Calculated properties

Formula & Space group & Case & Theory & Remark & Result \\
\hline
aqueous dissociation ([Al(OH)(H$_{2}$O)$_{5}$]^2+ = [Al(OH)$_{2}$(H$_{2}$O)$_{3}$]^+ + H$_{2}$O + H^+) & - & - & r2SCAN-D4/SMD//B3LYP-D4 with 12 explicit outer waters & the same calculation in ωB97M-V/SMD missed its lab check; the method's mean absolute error on like measurements is 2.6 log units & pKa (25 °C) 5.8 \\
the gas-phase dissociation SiF3(NH3) → SiF2(NH3) + F & - & - & ωB97M-V//ωB97X-D3(BJ) & not checked against measurements & bond dissociation energy (BDE) at 0 K 4.11 eV \\
one Sb atom filling a monovacancy 4.0 Å beneath the Rh(110) surface & - & - & BEEF-vdW on rescaled rev-vdW-DF2 geometries & the same calculation in rev-vdW-DF2 missed its lab check on pure metals & reaction energy of Sb-for-Rh substitution by SbH$_{3}$ gas, with 3/2 H$_{2}$(g) and solid Rh as by-products -1.93 eV; solute segregation energy (zero at the corresponding site 5.2 Å deep, negative where this site is more stable) -0.06 eV \\
bare Ru(0001) slab & - & reaction Ti(NMe2)4 → Ti(NMe2)3* + NMe2* (Ti(NMe2)4 = tetrakis(dimethylamido)titanium) at a full inhibitor layer of bis(dimethylamino)dimethylsilane (bound by SiMe2(NMe2)2 → SiC6H17N2* + ½ H2; 1.9 per nm²), 1.57 nm² cell, gas at 10 Pa & transition-state theory on r2SCAN+rVV10 & not checked against measurements; a structure isn't fully relaxed; from a constrained structure, not a true saddle; the inhibitors move aside, over an unknown barrier; with estimated vibrations & log10 A (s⁻¹), reaction from the adsorbed state, 250 °C 8.1; log10(k/s⁻¹) from the adsorbed state at 250 °C -17.8 \\
wurtzite-structure Al$_{0.67}$Sc$_{0.33}$N with 16.7% of its cation sites occupied by Y & - & stress-free, one quasi-random Al24Sc16Y8N48 cell, uniform polarization reversal through the layered hexagonal structure & GGA-PBEsol & the same calculation in r2SCAN+rVV10 missed its lab check; real films switch at far lower fields & homogeneous-switching coercive field from the path's steepest slope, forward 7.8 MV/cm; theoretical intrinsic coercivity from the steepest slope of the polarization-reversal path, backward 8.4 MV/cm \\
amorphous ternary oxide containing indium and zinc in a mole ratio of 1 to 3 & - & O atom (bonded to 1 In and 3 Zn; 2.47 Å from the defect) at interstitial H (charge -1; as H on metal; nearest metals Zn at 1.6 Å, Zn at 1.8 Å, Zn at 1.8 Å, Zn at 2.5 Å and Zn at 3.3 Å) & r²SCAN & such values missed their lab check; a learned potential made the glass; usually not the lowest form at this charge & ¹⁷O NMR quadrupolar coupling parameter C_Q 1.74 MHz; η$_{Q}$ 0.71 \\
cubic boron nitride & F-43m & zinc dopant on a boron site, charge +1, 2 unpaired electrons, no free-carrier scattering, 1e20 defects/cm³ & r2SCAN + T-matrix and Boltzmann transport & this method missed its lab check on dopants that give free carriers; the defect's scattering is probably a little low; leaves out scattering by the defect's spin or reorientation; rough, as its spin state depends on the k-points; sensitive to a small gap between the defect's levels & phonon thermal conductivity k$_{ph}$ at 300 K for a Casimir length of 20 nm 54.2 W/(m·K); phonon thermal conductivity k$_{ph}$ at 300 K for a Casimir length of 100 nm 124 W/(m·K); phonon thermal conductivity k$_{ph}$ at 300 K for a Casimir length of 1000 nm 202 W/(m·K) \\
gaseous Ir(CO) & - & name: carbonyliridium & binary-encounter-Bethe (BEB) theory on Hartree-Fock orbitals with an ωB97M-V threshold & not checked against measurements; Hartree-Fock's electronic state may differ from DFT's & total ionization cross section at an incident electron energy of 10 eV 0.193 Å²; total ionization cross section at an incident electron energy of 12 eV 0.829 Å²; total ionization cross section at an incident electron energy of 15 eV 2.06 Å²; total ionization cross section at an incident electron energy of 20 eV 3.84 Å²; total ionization cross section at an incident electron energy of 30 eV 6.42 Å²; total ionization cross section at an incident electron energy of 50 eV 8.45 Å² \\
CuAu-type InGaAs$_{2}$ & - & As-vacancy-assisted migration of As-site Sb, an ordered alloy, path: the lowest for long-range travel, charge +1 & r²SCAN & a rival form or path lies close; not checked against measurements & migration volume (positive if pressure raises the barrier) 0.3 Å^3; ∂E$_{m}$/∂ε$_{biax}$ in the (001) plane, tensile strain positive 73 meV/%; lowest slope of migration energy versus tensile strain among orientations, uniaxial stress along [100] (tetragonal axes) -8 meV/%; max. dE_m/dε over orientations (uniaxial stress ∥ [100], tetragonal cell, tensile ε > 0) 79 meV/% \\
polar orthorhombic (Pca2_1) Hf$_{0.5}$Zr$_{0.5}$O$_{2}$, La on 6.25% of cation sites, Al on 6.25% of cation sites, compensating O vacancies on 3.12% of O sites & - & stress-free, one quasi-random Hf14Zr14La2Al2O62 cell & r2SCAN+rVV10 & not checked against measurements; the polar phase is strongly distorted & arithmetic mean of the Voigt and Reuss bulk moduli 192 GPa; G$_{VRH}$ 75 GPa \\
amorphous 2:1:2 indium-gallium-zinc oxide & - & O atom (bonded to 1 In, 1 Ga and 1 Zn; 2.81 Å from the defect) at an O vacancy (charge +2; the missing O was bonded to 2 In, 1 Ga and 1 Zn; nearest metals Zn at 2.0 Å, Ga at 2.4 Å, In at 2.4 Å, In at 2.4 Å and Zn at 3.2 Å) & HSE06 on r2SCAN geometries & such values missed their lab check; a learned potential made the glass; includes a lasting rearrangement of the glass & ¹⁷O NMR quadrupolar coupling parameter C_Q 3.84 MHz \\
N_O in amorphous In-Ga-Zn-O (In:Ga:Zn = 3:2:1) & - & at an O site originally bonded to Ga at 1.91 Å, In at 2.17 Å, In at 2.21 Å, Zn at 2.24 Å & DD-PBE0 & a learned potential made the glass; not checked against measurements, and a related check on crystals missed; a single hole may be bound too weakly; one site in one model & (0/+) defect level below the bottom of the conduction band 1.42 eV; (−/0) defect level below the bottom of the conduction band 1.26 eV; (0/+) defect level above the top of the valence band 1.82 eV; (−/0) defect level above the top of the valence band 1.98 eV \\